Simulation summary

With r2SCAN ΔSCF, we obtain for a Zn atom (neighbours O at 1.91, 2.01 and 2.06 Å; H at 1.64 Å; nearest metal Zn at 2.87 Å; 1.64 Å from the defect) at an O vacancy holding one H (charge -1; as H on metal; the missing O was bonded to 2 Ga and 1 Zn; nearest metals Ga at 1.4 Å, Ga at 2.0 Å, Zn at 2.0 Å, Ga at 3.3 Å and Ga at 3.5 Å) in amorphous GaZnO_x (Ga/Zn = 1/1) (remark: not checked against measurements; a learned potential made the glass; metals trap two of the electrons; includes a lasting rearrangement of the glass; without the cell's charged background, about 0.2 eV higher per unit of positive charge) a Zn 2p chemical shift in binding energy, referenced to the average of all Zn sites in the defect-free film of 0.18 eV.
With r2SCAN ΔSCF, we obtain for a Zn atom (with a share of the trapped electrons; neighbours O at 1.92 and 2.07 Å; nearest metal Zn at 2.42 Å; 2.49 Å from the defect) at interstitial H (charge -1; as a hydroxyl; nearest metals Zn at 2.5 Å, Zn at 2.5 Å, Zn at 2.6 Å, Zn at 2.6 Å and Zn at 2.9 Å) in amorphous GaZnO_x (Ga/Zn = 1/5) (remark: not checked against measurements; a learned potential made the glass; it may ionize in a larger cell; metals trap two of the electrons, and in HSE06 such forms are almost never as stable as charge +1; includes a lasting rearrangement of the glass; without the cell's charged background, about 0.2 eV higher per unit of positive charge) a Zn 2p chemical shift in binding energy, referenced to the average of all Zn sites in the defect-free film of 0.11 eV.
Calculations on a metal with a share of the trapped electrons at an O vacancy holding one H (charge -1; with two electrons trapped on metals) in amorphous GaZnO_x (Ga/Zn = 1/2) with LAK ΔSCF on r2SCAN geometries (remark: not checked against measurements; a learned potential made the glass; without the cell's charged background, about 0.2 eV higher per unit of positive charge; some sites may ionize in a larger cell; some sites include a lasting rearrangement of the glass; most sites are probably less stable than at charge +1) yield a mean Zn 2p core-level binding-energy shift over the 3 sites bonded to 2 O (relative to the Zn mean in the defect-free film) of 0.15 eV and a mean Zn 2p core-level binding-energy shift over the 21 sites bonded to 3 O (relative to the Zn mean in the defect-free film) of -0.17 eV.